* additional iridium atom in the amorphous Hf41Si11N48 matrix, relaxed from the largest voids, mean over sites: RPBE on r²SCAN geometries (remark: not checked against measurements; a learned potential made the glass) solution energy referenced to bulk Ir -0.47 eV
* CuAl2 (space group I4/mcm), Cr on Al's site, rich limits set by the pure elements or spontaneous vacancies, ignoring other compounds: PBEsol on r²SCAN geometries (remark: not checked against measurements) solution energy of Cr under Cu-rich conditions, relative to bulk Cr 0.88 eV, solution energy of Cr under Al-rich conditions, relative to bulk Cr 1.14 eV
* AlCo (space group Pm-3m), F bound to the Al vacancy, F next to 4 Al and 1 Co, one Co atom moved from its own site to a site of Al, including the vacancy's formation, F taken from HF with release of H2, removed Al referred to the pure element: RPBE on rescaled r²SCAN geometries (remark: not checked against measurements; run without spin, though r2SCAN would give the crystal moments; run without spin, though it lies lower with spin) heat of solution without zero-point correction 4.60 eV, solution energy including r2SCAN zero-point energy 4.52 eV
* hydrogenated amorphous silicon carbonitride (a-SiCN:H, 21 at.% H, Si46N32C26H28 cell), one Ne atom, at one cell's lowest site, centred 2.6 Å from the nearest atom of the undisturbed glass, closest contact Ne to H 2.61 Å: rev-vdW-DF2 on r²SCAN+rVV10 geometries (remark: not checked against measurements; the glass is a bond-switching model) solution energy (relative to the free gas, negative if bound) -0.10 eV